Computed values

| Formula | Space group | Case | Method | Remark | Formation energy [eV] |
|---|---|---|---|---|---|
| barium magnesium rhenium oxide | Fm-3m | neutral vacancy on the oxygen sublattice (VO), 30-atom cell, from the pure elements | WC | doubtful: it includes the strain energy of another functional's geometry | 5.45 |
| hafnium(IV) oxide | - | neutral vacancy on the oxygen sublattice (VO) in a sheet, 36-atom cell, Hf-rich | GGA-PBE | - | 1.80 |